Calculated properties

| crystal | case | theory | remark | result |
|---|---|---|---|---|
| a 2-atom Ru cluster on bare monoclinic ZrO2(-111) | lowest form found, unreacted with the surface | HSE06+D3(BJ)//r2SCAN+rVV10 | the same calculation in r2SCAN+rVV10 missed its lab check; rests on an intact structure that is metastable against reacting with the surface; the program warned about an electronic state | binding energy per atom against isolated adatoms (positive if bound) 0.74 eV; energy to detach one atom as an isolated adatom 1.47 eV |
| Mo2 on F-terminated α-Al2O3(0001) (bridging F density 15.3 nm⁻²) | most stable structure located, not reacted with the substrate | r2SCAN+rVV10 | this method missed its lab check | binding energy per atom against isolated adatoms (positive if bound) 1.28 eV; energy to detach one atom as an isolated adatom 2.55 eV; energy per atom relative to the bulk metal 4.56 eV; binding energy per atom against free atoms (positive if bound) 1.42 eV |
| a 3-atom Au cluster on α-cristobalite SiO2(101) with 4.9 F per nm² | lowest form found, unreacted with the surface | rev-vdW-DF2 | the same calculation in r2SCAN+rVV10 missed its lab check | binding energy per atom against isolated adatoms (positive if bound) 1.21 eV; energy to detach one atom as an isolated adatom 1.20 eV; energy per atom relative to the bulk metal 1.97 eV; binding energy per atom against free atoms (positive if bound) 1.40 eV |
| a 3-atom Cu cluster on bare cubic TaN(100), distorted | lowest form found, unreacted with the surface | RPBE | the same calculation in r2SCAN+rVV10 missed its lab check; a soft, vacancy-free slab, unlike the real crystal | binding energy per atom against isolated adatoms (positive if bound) 0.37 eV; energy to detach one atom as an isolated adatom 0.67 eV; energy per atom relative to the bulk metal 0.94 eV; binding energy per atom against free atoms (positive if bound) 2.09 eV |
| Rh_6 on clean β-Mo2N(001) | most stable structure located, not reacted with the substrate | DFT (PBEsol) | the same calculation in r2SCAN+rVV10 missed its lab check; the flat form isn't level | binding energy per atom against isolated adatoms (positive if bound) 0.04 eV; energy to detach one atom as an isolated adatom -0.21 eV; energy per atom relative to the bulk metal 0.63 eV; binding energy per atom against free atoms (positive if bound) 6.05 eV |
| a 4-atom Pt cluster on TiN(111), with a full layer of NH in the places of the next N | lowest form found, unreacted with the surface | RPBE | the same calculation in r2SCAN+rVV10 missed its lab check; rests on an intact structure that is metastable against reacting with the surface; an idealized termination | binding energy per atom against isolated adatoms (positive if bound) 1.29 eV; energy to detach one atom as an isolated adatom 1.20 eV; energy per atom relative to the bulk metal 2.10 eV; binding energy per atom against free atoms (positive if bound) 2.73 eV; energy to split into adsorbed clusters of 2 and 2 atoms 1.83 eV |
| 2-atom antimony cluster on the (110) surface of tantalum | most stable structure located, not reacted with the substrate | RPBE | the same calculation in r2SCAN+rVV10 missed its lab check | binding energy per atom against isolated adatoms (positive if bound) -0.02 eV; energy to detach one atom as an isolated adatom -0.04 eV; binding energy per atom against free atoms (positive if bound) 3.98 eV |
| Al4 cluster adsorbed on monolayer MoS2 | most stable structure located, not reacted with the substrate | r2SCAN+rVV10 | this method missed its lab check | binding energy per atom against isolated adatoms (positive if bound) 0.65 eV; energy to detach one atom as an isolated adatom 1.38 eV; energy per atom relative to the bulk metal 1.56 eV; binding energy per atom against free atoms (positive if bound) 2.18 eV; energy to split into adsorbed clusters of 2 and 2 atoms 1.88 eV |
| Pd_5 cluster on graphene | most stable structure located, not reacted with the substrate | r2SCAN+rVV10 | this method missed its lab check | binding energy per atom against isolated adatoms (positive if bound) 0.93 eV; energy to detach one atom as an isolated adatom 1.44 eV; binding energy per atom against free atoms (positive if bound) 2.44 eV; energy to split into adsorbed clusters of 3 and 2 atoms 2.55 eV |
| 3-atom Pt cluster on bare NiSi(010), in the setting Pnma, whose b is the shortest axis | best structure found, including reacted configurations | RPBE | the same calculation in r2SCAN+rVV10 missed its lab check; may include a change of the surface itself; it reacts with the surface, and a lower structure may well be missing; the thin slab distorts; the surface is metastable, as it has a lower form | binding energy per atom against isolated adatoms (positive if bound) 0.12 eV; energy per atom relative to the bulk metal -1.14 eV; binding energy per atom against free atoms (positive if bound) 5.96 eV |
| Cu_6 on clean GaAs(110) | most stable structure located, not reacted with the substrate | rev-vdW-DF2 | the same calculation in r2SCAN+rVV10 missed its lab check; an atom lies within the surface; a larger cell may hold a lower, longer shape; rests on an intact structure that is metastable against reacting with the surface | binding energy per atom against isolated adatoms (positive if bound) 0.69 eV; energy per atom relative to the bulk metal 0.82 eV; binding energy per atom against free atoms (positive if bound) 2.78 eV; energy to split into adsorbed clusters of 4 and 2 atoms 0.31 eV; energy to split into adsorbed clusters of 3 and 3 atoms 1.00 eV |
| Ti3 cluster adsorbed on monolayer WSe2 | most stable structure located, not reacted with the substrate | r2SCAN+rVV10 | this method missed its lab check; rests on an intact structure that is metastable against reacting with the surface | binding energy per atom against isolated adatoms (positive if bound) 1.11 eV; energy to detach one atom as an isolated adatom 2.43 eV; energy per atom relative to the bulk metal 2.23 eV; binding energy per atom against free atoms (positive if bound) 2.65 eV |